Simulation summary

Formula & Symmetry & System & Theory & Remark & Result \\
\hline
monoclinic ZrO₂ & - & nearest-neighbor Ga_Zr–Ga_Zr pair, most stable configuration of each charge state & r2SCAN & not checked against measurements & lowest principal value of the elastic dipole (positive if it expands the crystal) (charge 0) -9.0 eV; middle principal value of the elastic dipole (positive if it expands the crystal) (charge 0) -6.4 eV; highest principal value of the elastic dipole (positive if it expands the crystal) (charge 0) 4.1 eV \\
wurtzite ZnO & - & nearest-neighbor V_Zn–Ag_Zn pair, most stable configuration of each charge state & DD-r2SCAN & not checked against measurements & lowest principal value of the elastic dipole (positive if it expands the crystal) (charge 0) -3.5 eV; middle principal value of the elastic dipole (positive if it expands the crystal) (charge 0) 5.1 eV; highest principal value of the elastic dipole (positive if it expands the crystal) (charge 0) 6.9 eV \\
theta-Al₂O₃ & - & nearest-neighbor Hf_Al–Hf_Al pair, most stable configuration of each charge state & DD-r2SCAN & the supercell may bias an open shell's anisotropy; not checked against measurements & lowest principal value of the elastic dipole (positive if it expands the crystal) (charge +1, Fermi level at the valence band top) 27.8 eV; middle principal value of the elastic dipole (positive if it expands the crystal) (charge +1, Fermi level at the valence band top) 29.7 eV; highest principal value of the elastic dipole (positive if it expands the crystal) (charge +1, Fermi level at the valence band top) 35.3 eV \\
diamond cubic Si & Fd-3m & In on Si's site next to interstitial Ni, in its lowest form at each charge & HSE06 & - & lowest principal value of the elastic dipole (positive if it expands the crystal) (charge 0) 6.1 eV; middle principal value of the elastic dipole (positive if it expands the crystal) (charge 0) 12.7 eV; highest principal value of the elastic dipole (positive if it expands the crystal) (charge 0) 13.9 eV \\
rhombohedral LaAlO₃ & - & Ruᵢ, lowest-energy state along the hop path & HSE06 & rough, as the host's stress is far from linear; a rival form or path lies close; the supercell may bias an open shell's anisotropy; depends on the cell's size; not checked against measurements & lowest principal value of the elastic dipole (positive if it expands the crystal) (charge +1, Fermi level at the valence band top) 19.1 eV; middle principal value of the elastic dipole (positive if it expands the crystal) (charge +1, Fermi level at the valence band top) 23.5 eV; highest principal value of the elastic dipole (positive if it expands the crystal) (charge +1, Fermi level at the valence band top) 34.7 eV \\
monoclinic HfO₂ & - & nearest-neighbor Ti_Hf–Mg_Hf pair, most stable configuration of each charge state & r2SCAN & the pair may not be bound; the supercell may bias an open shell's anisotropy; not checked against measurements & lowest principal value of the elastic dipole (positive if it expands the crystal) (charge -3, Fermi level at the valence band top) -5.6 eV; middle principal value of the elastic dipole (positive if it expands the crystal) (charge -3, Fermi level at the valence band top) -0.2 eV; highest principal value of the elastic dipole (positive if it expands the crystal) (charge -3, Fermi level at the valence band top) 10.2 eV \\
4H-SiC & - & nearest-neighbor Ge_Si–B_C pair, most stable configuration of each charge state & r2SCAN & not checked against measurements & lowest principal value of the elastic dipole (positive if it expands the crystal) (charge 0) 4.5 eV; middle principal value of the elastic dipole (positive if it expands the crystal) (charge 0) 13.5 eV; highest principal value of the elastic dipole (positive if it expands the crystal) (charge 0) 14.3 eV \\
HfZrO4 & Pc & C on O's site next to La on Zr's site, an ordered alloy, in its lowest form at each charge & DD-r2SCAN & the supercell may bias an open shell's anisotropy; not checked against measurements & lowest principal value of the elastic dipole (positive if it expands the crystal) (charge 0) 15.8 eV; middle principal value of the elastic dipole (positive if it expands the crystal) (charge 0) 22.6 eV; highest principal value of the elastic dipole (positive if it expands the crystal) (charge 0) 27.0 eV \\
β-Si₃N₄ & - & nearest-neighbor Hf_Si–Hf_Si pair, most stable configuration of each charge state & HSE06 & not checked against measurements & lowest principal value of the elastic dipole (positive if it expands the crystal) (charge 0) 27.8 eV; middle principal value of the elastic dipole (positive if it expands the crystal) (charge 0) 36.4 eV; highest principal value of the elastic dipole (positive if it expands the crystal) (charge 0) 50.1 eV \\
zinc-blende SiGe & - & Ni_Si, ordered alloy, lowest-energy configuration for each charge state & r2SCAN & the same atoms are lower as another defect; the spin is unsure; not checked against measurements & lowest principal value of the elastic dipole (positive if it expands the crystal) (charge 0) -6.4 eV; middle principal value of the elastic dipole (positive if it expands the crystal) (charge 0) -0.3 eV; highest principal value of the elastic dipole (positive if it expands the crystal) (charge 0) -0.3 eV \\
wurtzite AlN & P63mc & B on Al's site next to Ca on Al's site, in its lowest form at each charge & DD-r2SCAN & not checked against measurements & lowest principal value of the elastic dipole (positive if it expands the crystal) (charge +1, Fermi level at the valence band top) 3.5 eV; middle principal value of the elastic dipole (positive if it expands the crystal) (charge +1, Fermi level at the valence band top) 12.3 eV; highest principal value of the elastic dipole (positive if it expands the crystal) (charge +1, Fermi level at the valence band top) 18.5 eV \\
zinc-blende GaAs & F4̄3m, no. 216 & nearest-neighbor V_Ga–Hf_Ga pair, lowest-energy state along the hop path & HSE06 & a rival form or path lies close; the same calculation in r2SCAN missed its lab check & lowest principal value of the elastic dipole (positive if it expands the crystal) (charge -2, Fermi level at the valence band top) -3.0 eV; middle principal value of the elastic dipole (positive if it expands the crystal) (charge -2, Fermi level at the valence band top) -1.0 eV; highest principal value of the elastic dipole (positive if it expands the crystal) (charge -2, Fermi level at the valence band top) -0.7 eV \\
monoclinic Ga₂O₃ & - & nearest-neighbor Hf_Ga–Fe_Ga pair, most stable configuration of each charge state & DD-r2SCAN & the supercell may bias an open shell's anisotropy; not checked against measurements & lowest principal value of the elastic dipole (positive if it expands the crystal) (charge +1, Fermi level at the valence band top) 11.2 eV; middle principal value of the elastic dipole (positive if it expands the crystal) (charge +1, Fermi level at the valence band top) 13.0 eV; highest principal value of the elastic dipole (positive if it expands the crystal) (charge +1, Fermi level at the valence band top) 13.2 eV \\
bromellite (BeO) & - & nearest-neighbor Hᵢ–B_Be pair, most stable configuration of each charge state & r2SCAN & the pair may not be bound; not checked against measurements & lowest principal value of the elastic dipole (positive if it expands the crystal) (charge +2, Fermi level at the valence band top) -0.5 eV; middle principal value of the elastic dipole (positive if it expands the crystal) (charge +2, Fermi level at the valence band top) 0.0 eV; highest principal value of the elastic dipole (positive if it expands the crystal) (charge +2, Fermi level at the valence band top) 15.1 eV \\